## LaMnSnO5 (Pc)
r2SCAN+U results
crystal density: 6.18 g/cm3

## barium manganese fluoride (Ba2MnF7) (C2/c, monoclinic)
r2SCAN+U results
crystal density: 4.77 g/cm3
decomposition energy ΔEd (compound minus competing phases): 6 meV/atom